Calculated properties

At the HSE06 level, YIn4N5 (space group I4/m) shows a calculated bandgap of 1.42 eV.
According to revPBE+D3(BJ), GaAlN2 (space group P3m1) (P3m1 ordering, 50% unlike pairs) has a calculated bandgap of 2.99 eV.
According to LDA, TaN (space group P63/mmc) (-1% biaxial strain in the (11-20) plane) has a calculated bandgap of 0.00 eV. In experiments on unstrained TaN (ε, hexagonal B35), the band gap is 0 eV (a metal, no gap).
According to WC, NaCl-type NaI ((110) plane strained biaxially by +2.4%, remaining dimensions unchanged) has a calculated bandgap of 3.45 eV. When unstrained NaI (Fm-3m) is measured, the band gap is 5.9 eV (300 K, Tl-activated scintillator).
According to LDA, Mn6IrPd (space group P-6m2) has a calculated bandgap of 0.00 eV.
At the PBE0@PBE level, SrCaO2 (space group P-6m2) (+2% uniaxial deformation along [1-100], cell otherwise fixed) shows a calculated bandgap of 5.54 eV.
According to GW (G0W0 from PBE), Ge2Ga2O5 (space group P-3m1) has a calculated bandgap of 1.06 eV.
At the LDA level, Ge3ZrO8 (space group P-4m2) (constrained to the Hf3ZrO8 lattice) (remark: doubtful: the gap is so narrow that the bands may be crossed or inverted) shows a calculated bandgap of 0.11 eV.